crystal & space group & functional & result \\
\hline
Y2Pd2Zn3 & C2/m & r2SCAN & average QTAIM charge of Y 1.65 e; average QTAIM charge of Pd -1.31 e; average QTAIM charge of Zn -0.23 e \\
CrRh5As & P4/mmm & r2SCAN & Vzz at the Cr nucleus -1.56 ×10²¹ V/m²; η of the EFG at Cr 0.00; Cr NQCC (absolute value) 5.65 MHz; Cr NQR frequency ν_NQR (highest line) 2.82 MHz; Vzz at the As nucleus 3.31 ×10²¹ V/m²; η of the EFG at As 0.00 \\
BaPbHgO2Br2 & Cm & r²SCAN+rVV10 shifted to the HSE06 gap & RI (long-wavelength limit) 2.10; optical dielectric constant 4.41; refractive index at a wavelength of 589 nm 2.17; long-wavelength birefringence 0.067; birefringence at a wavelength of 589 nm 0.072; V-number 21 \\
Zr3Cu3C & Fd-3m & r2SCAN & ε′(633 nm) -4.9; absorptive part ε2 of the complex permittivity for 633 nm light 20 \\
ordered Hf0.2Ti0.8Fe & P4/mmm & r2SCAN & G-modulus 111 GPa; Young's modulus E 281 GPa; Poisson ratio (ν) 0.26; ρ_calc 8.17 g cm⁻³; B 199 GPa; universal elastic anisotropy index 0.41 \\
NaCuPaS3 & Cmcm & r2SCAN & average volume per atom 22.1 Å³ per atom \\
ScFe12 & I4/mmm & r2SCAN & heat of formation 0.02 eV per atom \\
BaNb4O11 & P6322 & r2SCAN & average electron effective mass 2.90 m₀ \\